formula & space group & case & method & result \\
\hline
Pt14FeTa & P4/mmm, #123 & neutral Pt vacancy (site 1 of 5), vs. pure elements, 32 atoms/cell & DFT-r2SCAN & formation energy E_f 0.74 eV \\
Al2Nb7HfC6 & P3m1, #156 & Al-site Hg (next to 6 Al and 6 Nb), doped with 25% mercury & DFT-r2SCAN & mean density of states in a window of roughly ±0.4 eV centred on EF 0.259 states/eV per atom \\
Pd2Pt4V & C2/m, #12 & (110) facet, 10.5 Å thick & rev-vdW-DF2 & mean density of states in a window of roughly ±0.2 eV centred on EF 0.923 states/eV per atom \\
Pd5SnSe2 & I4/mmm & sheet, 1 layer & rev-vdW-DF2 & electron work function 4.75 eV \\